crystal & symmetry & system & method & remark & work function φ [eV] & experimental value \\
\hline
Na$_{2}$PtO$_{2}$(010) & Immm & 7.0 Å slab & DFT (PBE) & - & 3.08 & - \\
SnCu & - & film with its surfaces parallel to the (10$\bar{1}$0) planes, ≈7 Å thick, Sn → Au substitution at the outermost Sn sites & optB88-vdW & - & 5.27 & - \\
rutile VO2 & P42/mnm & (100) surface, 4.5 Å film & RPBE & - & 5.22 & VO2 (P21/c): work function 4.81 eV \\
PtPdSi2 & P21/m & (010) surface, 7.2 Å film & DFT (PBEsol) & - & 4.78 & - \\
InGaSe2 & P4/mmm & (110) surface, 5.7 Å film & PBEsol+D3(BJ) & - & 4.45 & - \\
GeO$_{2}$(001) & I4$_{1}$/amd & 6.8 Å slab & RPBE & - & 6.47 & GeO2 (rutile, P42/mnm): work function 5.5 eV \\
tetragonal CsO2 & I4/mmm & (001) surface, 10.7 Å film & DFT (PBE) & - & 3.83 & - \\
C54 TiSi$_{2}$(001) & Fddd & 10.6 Å slab & DFT (PBEsol) & - & 3.78 & TiSi2 (Fddd): work function 4 eV (approximate mid-value of reported values) \\
Cu3Ni & Pm-3m & (111) surface, 8.2 Å film & BLYP & - & 4.57 & - \\
MoVS$_{4}$ & Pmmn & nanosheet, 2 ML & DFT-LDA & - & 6.23 & - \\
MnFeNi & P3m1 & (11-20) surface, 3.6 Å film & DFT (PBEsol) & doubtful & 4.29 & - \\
Sc$_{2}$Ta$_{2}$GaAs(110) & F222 & 11.4 Å slab & PW91 & - & 3.65 & - \\